DFT results

crystal; case; theory; remark; Ga 2p binding energy relative to the average for gallium in the defect-free film [eV]
amorphous InGaZnO4 of low density (4.75 g/cm³); "Ga atom (neighbours O at 1.81, 1.84 and 1.87 Å; H at 1.63 Å; nearest metal Zn at 3.03 Å; 1.63 Å from the defect) at an O vacancy holding one H (charge +1; as H on metal; the missing O was bonded to 2 In and 1 Ga; nearest metals Ga at 1.8 Å, In at 2.3 Å, In at 2.7 Å, Zn at 3.2 Å and In at 3.5 Å)"; r²SCAN ΔSCF; "not checked against measurements; a learned potential made the glass; without the cell's charged background, about 0.2 eV higher per unit of positive charge"; 0.45